DFT results

amorphous organosilicate dielectric (SiCOH) averaging 0.33 methyl groups per silicon atom (simulated as Si30C10O55H30), reaction Si-CH3 + H2S → Si-SH + CH4 of one molecule with one Si-CH3 bond, at one 1.83 Å bond picked as typical, with the attacked Si bonded to 3 O and 1 C, and the leaving C to 3 H and 1 Si at angles of 110°, 111° and 112° to the bond; PBE0-D3(BJ) on r2SCAN+rVV10 geometries (remark: barely checked against measurements; the glass is a bond-switching model; probably about 0.2 eV too low, to judge by coupled cluster on molecules); transition state energy E_TS (referenced to the free gas and pristine glass) 2.37 eV; energy barrier relative to the most stable pre-reaction complex at the bond 2.83 eV
MgAl2O4 glass, reaction Mg-O + HF → Mg-F + H-O of one molecule with one Mg-O bond, at one 1.96 Å bond picked for a low transition state, with the attacked Mg bonded to 5 O, and the leaving O to 2 Al and 1 Mg at angles of 109° and 133° to the bond; rev-vdW-DF2 on r2SCAN+rVV10 geometries (remark: barely checked against measurements; a learned potential made the glass; other bonds change too; probably about 0.2 eV too low, to judge by coupled cluster on molecules; the search is unsure in glasses with a metal; the attacked bond doesn't fully break); transition state energy E_TS (referenced to the free gas and pristine glass) -0.27 eV
m-HfO2(-111) surface with mixed hydroxylation, 2.3 bridging and 2.3 terminal OH per nm², reaction O-H* + SiMe3(NHSiMe3) → O-SiMe3* + SiMe3(NH2) (first ligand exchange), 1.31 nm² cell; rev-vdW-DF2//r2SCAN+rVV10 (remark: r2SCAN+rVV10 missed its lab check on barriers; a higher saddle may lie on the way; other bonds change too; the barrier may be largely the molecule's release from another site); TS energy vs. separated reactants -0.16 eV; barrier for the back reaction of the adsorbed products 1.69 eV; overall kinetic barrier for reaction and desorption (largest cumulative climb between any state and a later one) 1.07 eV
Si2N2O glass, reaction Si-O + CH3OH → Si-OCH3 + H-O of one molecule with one Si-O bond, at one 1.64 Å bond picked as typical, with the attacked Si bonded to 1 O and 3 N, and the leaving O to 2 Si at an angle of 128° to the bond; r2SCAN on r2SCAN+rVV10 geometries (remark: barely checked against measurements; a learned potential made the glass; probably about 0.2 eV too low, to judge by coupled cluster on molecules; the attacked bond doesn't fully break); transition state energy E_TS (referenced to the free gas and pristine glass) 3.86 eV
Zn2SiO4 glass, reaction Zn-O + HF → Zn-F + H-O of one molecule with one Zn-O bond, at one 1.95 Å bond picked as typical, with the attacked Zn bonded to 4 O, and the leaving O to 1 Si and 2 Zn at angles of 109° and 135° to the bond; r2SCAN on r2SCAN+rVV10 geometries (remark: barely checked against measurements; a learned potential made the glass; other bonds change too; probably about 0.2 eV too low, to judge by coupled cluster on molecules; the search is unsure in glasses with a metal; the attacked bond doesn't fully break; a higher saddle may lie on the way); transition state energy E_TS (referenced to the free gas and pristine glass) 0.78 eV
a-SiO2 (normal density, bond-switching model), reaction Si-O + H2 → Si-H + H-O of one molecule with one Si-O bond, mean over 3 typical bonds; r2SCAN on r2SCAN+rVV10 geometries (remark: barely checked against measurements; the glass is a bond-switching model; probably about 0.2 eV too low, to judge by coupled cluster on molecules); transition state energy E_TS (referenced to the free gas and pristine glass) 2.78 eV; energy barrier relative to the most stable pre-reaction complex at the bond 2.71 eV
hydrogenated amorphous SiC with 42 atomic percent hydrogen (simulated as Si40C44H60), reaction Si-C + HCl → Si-Cl + H-C of one molecule with one Si-C bond, lowest found in a search over such bonds; rev-vdW-DF2 on r2SCAN+rVV10 geometries (remark: barely checked against measurements; the glass is a bond-switching model; probably about 0.2 eV too low, to judge by coupled cluster on molecules; the molecule may have easier ways to react); transition state energy E_TS (referenced to the free gas and pristine glass) 0.45 eV
amorphous SiOₓ with x = 1.75 (modelled as Si40O70), reaction Si-Si + H2 → Si-H + H-Si of one molecule with one Si-Si bond, at one 2.37 Å bond picked for a low transition state and for a low product, with the attacked Si bonded to 3 O and 1 Si, and the leaving Si to 3 O and 1 Si at angles of 107°, 110° and 112° to the bond; rev-vdW-DF2 on r2SCAN+rVV10 geometries (remark: barely checked against measurements; the glass is a bond-switching model; other bonds change too; probably about 0.2 eV too low, to judge by coupled cluster on molecules); transition state energy E_TS (referenced to the free gas and pristine glass) 2.35 eV; energy barrier relative to the most stable pre-reaction complex at the bond 2.46 eV
7 at.% F-doped silica glass (SiOF) modeled as Si36F8O68, reaction Si-O + HBr → Si-Br + H-O of one molecule with one Si-O bond, mean over 3 typical bonds; r2SCAN+rVV10 (remark: barely checked against measurements; the glass is a bond-switching model; probably about 0.2 eV too low, to judge by coupled cluster on molecules; at some sites the attacked bond doesn't fully break); transition state energy E_TS (referenced to the free gas and pristine glass) 1.66 eV; energy barrier relative to the most stable pre-reaction complex at the bond 1.94 eV
GeSe glass, reaction Ge-Ge + H2 → Ge-H + H-Ge of one molecule with one Ge-Ge bond, at one 2.52 Å bond picked as typical, with the attacked Ge bonded to 4 Ge, and the leaving Ge to 2 Se and 2 Ge at angles of 85°, 114° and 120° to the bond; rev-vdW-DF2 on r2SCAN+rVV10 geometries (remark: barely checked against measurements; a learned potential made the glass; other bonds change too; probably about 0.2 eV too low, to judge by coupled cluster on molecules; the highest of 3 saddles); transition state energy E_TS (referenced to the free gas and pristine glass) 1.15 eV; energy barrier relative to the most stable pre-reaction complex at the bond 0.94 eV
amorphous LaAlO3, reaction La-O + CH3OH → La-OCH3 + H-O of one molecule with one La-O bond, at one 2.68 Å bond picked as typical, with the attacked La bonded to 6 O, and the leaving O to 1 Al and 3 La at angles of 92°, 100° and 141° to the bond; r2SCAN on r2SCAN+rVV10 geometries (remark: barely checked against measurements; a learned potential made the glass; other bonds change too; probably about 0.2 eV too low, to judge by coupled cluster on molecules; the search is unsure in glasses with a metal; the attacked bond doesn't fully break); transition state energy E_TS (referenced to the free gas and pristine glass) 3.23 eV; energy barrier relative to the most stable pre-reaction complex at the bond 0.93 eV
B- and P-doped silica glass with B:P:Si = 3:2:14 (simulated as Si28B6P4O75), reaction B-O + CH3OH → B-OCH3 + H-O of one molecule with one B-O bond, mean over 3 typical bonds; r2SCAN+rVV10 (remark: barely checked against measurements; the glass is a bond-switching model; probably about 0.2 eV too low, to judge by coupled cluster on molecules; at some sites the attacked bond doesn't fully break; at some sites the energy may include a settling of the glass); transition state energy E_TS (referenced to the free gas and pristine glass) 1.19 eV
amorphous Y2Si2O7, reaction Si-O + NH3 → Si-NH2 + H-O of one molecule with one Si-O bond, at one 1.67 Å bond picked as typical, with the attacked Si bonded to 4 O, and the leaving O to 2 Si at an angle of 123° to the bond; r2SCAN+rVV10 (remark: barely checked against measurements; a learned potential made the glass; other bonds change too; probably about 0.2 eV too low, to judge by coupled cluster on molecules; the search is unsure in glasses with a metal); transition state energy E_TS (referenced to the free gas and pristine glass) 2.65 eV
Si32P4O74 supercell representing PSG with Si/P = 8, reaction P=O + H2 → P(H)-OH of one molecule with one P=O bond, lowest found in a search over such bonds; r2SCAN+rVV10 (remark: barely checked against measurements; the glass is a bond-switching model; probably about 0.2 eV too low, to judge by coupled cluster on molecules); transition state energy E_TS (referenced to the free gas and pristine glass) 1.62 eV
organosilicate glass (SiCOH) with CH2 as a quarter of its bridges (modelled as Si32C16O48H32), reaction Si-O + H2S → Si-SH + H-O of one molecule with one Si-O bond, mean over 3 typical bonds; r2SCAN+rVV10 (remark: barely checked against measurements; the glass is a bond-switching model; probably about 0.2 eV too low, to judge by coupled cluster on molecules; at some sites the attacked bond doesn't fully break); transition state energy E_TS (referenced to the free gas and pristine glass) 2.24 eV; energy barrier relative to the most stable pre-reaction complex at the bond 2.47 eV
SiOCN (amorphous, 11 at% H, model formula Si40O40N18C10H14), reaction Si-O + HBr → Si-Br + H-O of one molecule with one Si-O bond, at one 1.64 Å bond picked as typical, with the attacked Si bonded to 2 O and 2 C, and the leaving O to 2 Si at an angle of 120° to the bond; r2SCAN on r2SCAN+rVV10 geometries (remark: barely checked against measurements; the glass is a bond-switching model; probably about 0.2 eV too low, to judge by coupled cluster on molecules; a higher saddle may lie on the way); transition state energy E_TS (referenced to the free gas and pristine glass) 2.43 eV; energy barrier relative to the most stable pre-reaction complex at the bond 1.19 eV